Calculated properties

When the band of the O-H stretch of weakly hydrogen-bonded OH bonded to Si (the higher in wavenumber of 2 such; one mode per cell) at the reacting site after the step O-Hf(C5H5)(OH)2* + H2O → O-Hf(OH)3* + CpH (earlier: HfCp(NMe2)3 binds at O-H and loses NMe2 as HNMe2, then H2O replaces the grafted group's NMe2 with OH, releasing HNMe2 (twice)) on Q³ α-cristobalite SiO2(101) surface (4.9 SiOH nm⁻²) (1.6 nm² cell) is calculated with DFT (PBEsol) (remark: not checked against measurements; the product may have lower forms), the infrared intensity (per cell, field normal to the surface) is 0.3 km/mol.
When the band of the rock of CH3 bonded to three Mo (the higher in wavenumber of 2 such; one mode per cell) at the reacting site after the step OMe* → O* + CH3* (earlier: OMe is adsorbed alone) on bare Mo(110) (1.1 nm² cell) is calculated with rev-vdW-DF2 (remark: not checked against measurements; the product may have lower forms), the infrared intensity (per cell, field normal to the surface) is 0.0 km/mol.
We ran DFT (PBEsol) on the band of the antisymmetric C-H stretch of CH3 bonded to Si (2 modes per cell) at the reacting site after the step SiH3CH3(g) → SiH3* + CH3* (at the two atoms of one dimer (bare Si and bare Ge)) on otherwise H-terminated Si(001)-2×1 (2.4 nm² cell) (remark: not checked against measurements; the product may have lower forms; rough, from few k-points) and found that its infrared intensity (per cell, summed over both in-plane directions) is 0.9 km/mol.
When the band of the Ru-C stretch of CH bonded to two C and Ru (mixed with the Ru-C stretch of C bonded to three C and Ru; one mode per cell) at the reacting site after the step N-H* + Ru(EtCp)(dmpd) → N-Ru(EtCp)* + Hdmpd (dmpd = 2,4-dimethylpentadienyl) on β-Si3N4(0001) with 6.0 NH2/nm² and 6.0 NH/nm² (1.5 nm² cell) is calculated with r²SCAN+rVV10 (remark: not checked against measurements; the product may have lower forms; less sure, as it couples to atoms that were held), the infrared intensity (per cell, field normal to the surface) is 2.4 km/mol.
We ran DFT (PBEsol) on the band of the O-H stretch of hydrogen-bonded OH bonded to Si (one mode per cell) at the reacting site after the step O-Si(SiCl3)Cl2* + H2O → O-Si(SiCl3)Cl(OH)* + HCl (earlier: Si2Cl6 binds at O-H and loses Cl as HCl; SiCl3 = trichlorosilyl) on amorphous InGaZnO4 with 6.9 OH per nm² (1.2 nm² cell) (remark: not checked against measurements; one small patch, and a learned potential made the glass; another conformer than in r2SCAN+rVV10; the product may have lower forms; rough, from few k-points) and found that its infrared intensity (per cell, summed over both in-plane directions) is 2200 km/mol.
We ran DFT (PBEsol) on the band of the symmetric Ru-O stretch of O bonded to three Ru and Ti (the higher in wavenumber of 2 such; one mode per cell) at the reacting site after the step TiCl4 → TiCl3* + Cl* on p(2×2)-O on Ru(0001) at a quarter monolayer in hcp hollows (1.0 nm² cell) (remark: not checked against measurements; the product may have lower forms) and found that its infrared intensity (per cell, field normal to the surface) is 3.3 km/mol.
We ran r²SCAN+rVV10 on the band of the rock of CH3 bonded to Si (mixed with the antisymmetric Si-C stretch of CH3 bonded to Si; the 3rd highest in wavenumber of 3 such; one mode per cell) at the reacting site before the step O-SiMe3* + ZnEt2 → O-ZnEt* + SiMe3Et (earlier: SiMe3(NMe2) binds at O-H and loses NMe2 as HNMe2) on OH-terminated α-Al2O3(0001) with 15.3 bridging OH nm⁻² (1.4 nm² cell) (remark: not checked against measurements) and found that its infrared intensity (per cell, field normal to the surface) is 0.4 km/mol.
When the band of the Hf-O stretch of O bonded to Hf and Mo (mixed with the skeletal bend at Mo bonded to five O; the lower in wavenumber of 2 such; 3 modes per cell) at the reacting site after the step O-MoO2Cl* + H2O → O-MoO2(OH)* + HCl (earlier: MoO2Cl2 binds at O-H and loses Cl as HCl) on hydroxylated (-111) face of monoclinic-phase HfO2 with singly coordinated OH at 2.3 nm⁻² and bridging OH at 2.3 nm⁻² (1.3 nm² cell) is calculated with rev-vdW-DF2 (remark: not checked against measurements; the product may have lower forms; less sure, as it couples to atoms that were held), the infrared intensity (per cell, field normal to the surface) is 2.4 km/mol.